First-principles data

Q: What does DFT-LDA give for V_N⁰ (site 3 of 8) in Ge1 N4 Si1 Sn1 in Pm, monoclinic (28-atom simulation cell, with respect to the elemental phases) (remark: doubtful: it includes the strain energy of another functional's geometry)?
A: The formation energy is 5.49 eV.

Task: estimate the DFT-LDA result for V_C⁰ (site 2 of 4) in C4 Si3 Ta1 in P3m1, trigonal (32-atom simulation cell, with respect to the elemental phases) (remark: doubtful: it includes the strain energy of another functional's geometry).
Answer: formation energy 2.33 eV